Computed values

LuNaCs2I6 (space group Fm-3m) was studied in PBEsol+D3 (remark: doubtful: it includes the strain energy of another functional's geometry), where its formation energy from the elements equals -1.8 eV per atom.